Calculated properties

Q: What does hybrid DFT (HSE06) give for Ca incorporated on the Ti sublattice (CaTi) in tetragonal barium metatitanate (P4mm) (remark: the perfect host is probably unstable at 0 K)?
A: The dNN(Ca–O) at q = 0 is 2.20 Å, the Δr(Ca) from the lattice site, q = 0 is 0.19 Å, the dNN(Ca–O) at q = -2 is 2.20 Å and the Δr(Ca) from the lattice site, q = -2 is 0.09 Å.

Q: What does DD-PBE0 on HSE06 geometries give for a complex of Li incorporated on the Ga sublattice and Sn incorporated on the Ga sublattice (LiGa–SnGa) in monoclinic gallium sesquioxide (charge +1, spin 1, on the Ga site with 4 O at a mean 1.84 Å and the Ga site with 6 O at a mean 2.00 Å, about Cs symmetry, nucleus: Sn with 6 O at 2.01 to 2.12 Å, part of the defect, 4.49 Å from the atom with the most spin)?
A: The N↑ − N↓ in the atom's Voronoi cell is 0.000 electrons.

Q: What does RPBE//rev-vdW-DF2 give for the reaction Rh(C2H4)2(acac)* → Rh(C2H4)(acac)* + C2H4* on Rh(111) precovered with 15.9 Zn per nm² (1.57 nm² cell, acac: acetylacetonate)?
A: The transition-state energy referenced to the vapour-phase reactant is 1.73 eV.

Q: What does DFT (PBEsol) give for a kink in the alternating A- and B-type close-packed steps on the (0001) surface of Co (cobalt metal) (P6₃/mmc) (unreconstructed, from vicinal (1̄ 3 2̄ 18), kink spacing 6.1 Å, terrace width 7.7 Å, averaged over A and B steps and over Co atoms with coordination number 9 (cutoff 2.92 Å))?
A: The z − z_bulk (z along the outward normal of the vicinal surface) is -0.04 Å, the average bond length change relative to bulk is -1.0 %, the εd − EF (occupied states only) is -2.05 eV and the local magnetic moment is 1.70 Bohr magnetons.

Q: What does DFT (r2SCAN) give for B substituting for Si at the coincidence interface of C54 TiSi₂(001) with N-terminated wurtzite AlN(0001̄) (substituting on the most compressed Si site, one solute atom per 0.79 nm², matched at 4:9 surface cells, rotated by 0.1°, AlN strained by 2.5% and 1.9%, with a the shortest axis and c the longest) (remark: not checked against measurements; an idealized interface, with no sites tried inside the AlN; a lower, rearranged form isn't counted; the solute relaxes over 1 Å off that site)?
A: The solute binding energy relative to a substitutional site in bulk TiSi₂, negative if bound is -0.51 eV.

Q: What does r2SCAN+rVV10 on rescaled rev-vdW-DF2 geometries give for one H atom filling a monovacancy 4.6 Å beneath the Ru(101̄0) surface (H at the vacancy edge, cost of creating the vacancy included) (remark: the same calculation in rev-vdW-DF2 missed its lab check on pure metals)?
A: The substitution energy E_sub, H on Ru site, μ_H = ½ μ(H₂, gas), μ_Ru = μ(bulk Ru) is 2.56 eV.

Q: What does hybrid DFT (HSE06) give for an O vacancy close to the interface between SiO₂ and 4H-SiC(11̄00) (within a-SiO₂, 2.0 Å beyond interface 1, first shell of 2 Si) (remark: one site in one model; a nearby site is lower; a lower state of another sort isn't counted; the carrier is trapped on other atoms nearby; this method missed its lab check)?
A: The effective U for charge state 0 is 4.21 eV and the effective U for charge state -1 is 0.76 eV.

Task: estimate the r2SCAN+rVV10 result for the etch step *OH + *OH → *O + H2O(g) (H2O forming from OH and a neighbouring OH; once the site has reacted with 2 HCl) on bare hexagonal La2O3(0001) (1.20 nm² cell) (remark: not checked against measurements; other bonds change too).
Answer: desorption energy E_des of the volatile product 0.74 eV

Q: What does r2SCAN ΔSCF on r2SCAN+rVV10 geometries give for an N atom (in C9H17N2Zr; bonded to 2 C and Zr, and to Ge of the surface) of the adsorbed product of the step ZrCp(NMe2)3 → Zr(C5H5)(NMe2)2* + NMe2* on bare Ge(100) p(2×2) surface with tilted dimers (surface coverage 0.78 nm⁻²) (remark: not checked against measurements; the product may have lower forms)?
A: The N 1s core-level binding-energy shift relative to N bonded to 2 C and Zr in gaseous ZrCp(NMe2)3, averaged over 3 such atoms is 0.98 eV, the initial-state part of the N 1s shift (relative to N bonded to 2 C and Zr in gaseous ZrCp(NMe2)3, a mean over 3 such atoms) is 2.79 eV and the final-state (screening) part of the N 1s shift (relative to N bonded to 2 C and Zr in gaseous ZrCp(NMe2)3, a mean over 3 such atoms) is -1.81 eV.

Task: estimate the ωB97M-V//ωB97X-D3(BJ) result for gaseous Pt(NH2)(acac) (name: (acetylacetonato)(amido)platinum).
Answer: Pt-centred 5d character of the orbital holding the additional electron in the structurally relaxed anion 49 %, Pt-centred 6s character of the orbital holding the additional electron in the structurally relaxed anion 19 %, N-centred 2p character of the orbital holding the additional electron in the structurally relaxed anion 16 %, O-centred 2p character of the orbital holding the additional electron in the structurally relaxed anion 10 % and root-mean-square (RMS) radius of the orbital occupied by the extra electron in the geometry-optimized anion 1.7 Å

Q: What does DFT (r2SCAN) give for an In atom (bonded to 5 O; to 6 O without the defect; 2.51 Å from the defect) at an O vacancy (charge +2; the missing O was bonded to 2 In and 1 Ga; nearest metals In at 1.7 Å, Ga at 2.1 Å, In at 2.5 Å, Ga at 2.8 Å and Zn at 3.0 Å) in amorphous indium gallium zinc oxide with an atomic ratio of In:Ga:Zn = 2:3:1 (remark: such values missed their lab check, which had only other elements; a learned potential made the glass; includes a lasting rearrangement of the glass)?
A: The ¹¹⁵In quadrupole coupling C_Q (eQV_zz/h) is 326 MHz and the EFG tensor asymmetry is 0.62.

Q: What does r2SCAN on HSE06 geometries give for a complex of P incorporated on the Si sublattice and interstitial H (P(Si)–Hᵢ) in HfSiO₄ (hafnium(IV) silicate) (I4₁/amd) (charge state -1, total spin 1/2, approximate point group C1) (remark: this charge is never the stable one)?
A: The spin population summed over all H atoms is 0.08 electrons, the spin population summed over all Hf atoms is 0.08 electrons, the spin population summed over all O atoms is 0.37 electrons, the spin population summed over all P atoms is 0.44 electrons and the spin population summed over all Si atoms is 0.03 electrons.

Q: What does hybrid DFT (HSE06) give for a complex of Al incorporated on the Hf sublattice and an O-site vacancy (AlHf–VO) in HfO₂ (hafnium(IV) oxide) (Pca2₁) (charge +2, spin 1/2, on the O site with 4 Hf at a mean 2.18 Å, about C1 symmetry, nucleus: Hf with 6 O at 2.00 to 2.20 Å, 3.24 Å from the atom with the most spin) (remark: the electron may be partly the host's own; the isotropic part lacks core polarization)?
A: The principal component of A(¹⁷⁷Hf) with the smallest absolute value is -3.79 MHz, the ¹⁷⁷Hf HFC principal value Aii (second largest in magnitude) is -3.92 MHz and the largest-magnitude principal value of the ¹⁷⁷Hf hyperfine tensor is -4.48 MHz.

Q: What does r2SCAN+rVV10 give for the reaction Se-Se + HF → Se-F + H-Se of one molecule with one Se-Se bond in As₂Se₃ in non-crystalline form (at one 2.35 Å bond picked for a low transition state, with the attacked Se bonded to 1 Se and 1 As, and the leaving Se to 1 Se and 1 As at an angle of 92° to the bond, with the molecule beside it, before it reacts) (remark: a learned potential made the glass)?
A: The r(Se_attacked···Se_leaving) is 2.36 Å, the distance between the attacked Se and the F of the molecule is 3.19 Å, the r(F_mol···H_transferred) is 0.96 Å and the Se(leaving)–H(transferred) distance is 3.55 Å.

Q: What does transition-state theory with Eckart tunneling on CCSD(T)//ωB97X-D3(BJ) give for the gas-phase ligand exchange HfF4 + SnCl4 → HfClF3 + SnCl3F (remark: not checked against measurements; overstated, as the saddle lies below the reactants; its basis overbinds saddles with such heavy atoms, so the barrier is probably too low)?
A: The log10 rate constant (cm3 molecule-1 s-1, 100 °C, high-P limit) is -15.8, the log10 rate constant (cm3 molecule-1 s-1, 200 °C, high-P limit) is -14.2, the log10 rate constant (cm3 molecule-1 s-1, 300 °C, high-P limit) is -13.6 and the log10 rate constant (cm3 molecule-1 s-1, 400 °C, high-P limit) is -13.6.

Q: What does hybrid DFT (HSE06) give for interstitial Cl in amorphous In-Ga oxide (In:Ga = 1:5) (at a site where it rests at charge -1 as a chloride ion, with Cl bonded to In at 2.58 Å, Ga at 2.65 Å, Fermi level at the conduction band minimum, against ½Cl2) (remark: a learned potential made the glass; not checked against measurements; one site in one model)?
A: The defect formation energy E^f[X^q] for q = -1 is -0.54 eV.

Task: estimate the ωB97X-D3(BJ) result for the product complex of the gas-phase protolysis Ir(acac)(CO)2 + CH3SH → Ir(CH3S)(CO)2 + Hacac (singlet; Hacac: acetylacetone (enol), acac: acetylacetonate).
Answer: distance between the H and O atoms that become bonded in the reaction 0.99 Å and Mayer bond order of the H–O bond formed in the reaction 0.91

Task: estimate the HISS result for interstitial H near the interface of amorphous Al2O3 on SnO(001) (0.0 Å deep on the SnO side of interface 1, q = +1 bonds to 1 O, q = -1 bonds to 1 Sn) (remark: one site in one model; includes a wider rearrangement of the stack; the H stays a proton, with its electrons on the stack's own atoms; its depth differs with its charge; the same calculation in HSE06 missed its lab check).
Answer: effective U for charge state 0 -2.56 eV

Q: What does ωB97X-D3(BJ) give for the reactant adduct in the vapor-phase ligand-exchange step Ta(CH₃)Cl₄ + Al(CH₃)₃ → Ta(CH₃)₂Cl₃ + Al(CH₃)₂Cl (spin singlet)?
A: The distance between the Al and Cl atoms that become bonded in the reaction is 2.62 Å and the Mayer bond order of the Al–Cl bond formed in the reaction is 0.24.

Task: estimate the hybrid DFT (HSE06) result for substitutional Ga on an Hf site near the amorphous HfO₂/amorphous InGaZnO₄ interface (within a-HfO₂, 5.9 Å beyond interface 2, first shell of 7 O) (remark: one site in one model; a metastable level; involves a charge at which the stack's own anions bond to each other; this method missed its lab check).
Answer: thermodynamic transition level ε(+1/0) relative to the valence band maximum of amorphous InGaZnO₄ 2.05 eV, CTL (+1/0) depth below the a-InGaZnO₄ CBM 0.57 eV, thermodynamic transition level ε(+1/0) relative to the valence band maximum of amorphous HfO₂ 1.68 eV and CTL (+1/0) depth below the a-HfO₂ CBM 3.88 eV

Q: What does r2SCAN+rVV10//rev-vdW-DF2 give for H transfer to the surface (SiH₂I₂* → SiHI₂* + H*) on the Si-terminated NiSi₂(111) slab with a preadsorbed I layer of 6.1 atoms nm⁻² (1.15 nm² surface supercell) (remark: not checked against measurements)?
A: The reaction energy with each species adsorbed separately is -0.09 eV.

Q: What does DFT (PBEsol) give for diffusion of S along the coincidence interface between Rh(111) and N-terminated TiN(111) (near-coincidence 16:13 cell, rotated through 13.9°, TiN layer under -0.4% and -0.4% in-plane strain) (remark: the same calculation in r2SCAN missed its lab check; an idealized interface)?
A: The Em of the substitutional S–Rh vacancy pair along [1̄01] is 0.97 eV and the Em of the substitutional S–Rh vacancy pair along [12̄1] is 0.97 eV.

Task: estimate the rev-vdW-DF2 result for the reaction Ti(CH3CH(CH3)O)4* → Ti(CH3CH(CH3)O)3* + CH3CH(CH3)O* on Si/Ti-terminated C54-TiSi2(131) (axes a < b < c) (remark: this method puts whole depositions too far uphill).
Answer: reaction energy with each species adsorbed separately -1.42 eV

Q: What does B3LYP-D4/C-PCM give for the aqueous cleavage of the Si-O bond of Si(OSiH3)(OH)F-OSiH3 (a cluster model of SiO2) by HF2⁻ with NH4⁺ (3 further explicit waters, etchant at 1 mol/L, its parts already together, associative path) (remark: this method missed its lab check)?
A: The Gibbs free energy increase at 25 °C between the two points that define the ωB97M-V barrier is 49.3 kJ mol⁻¹.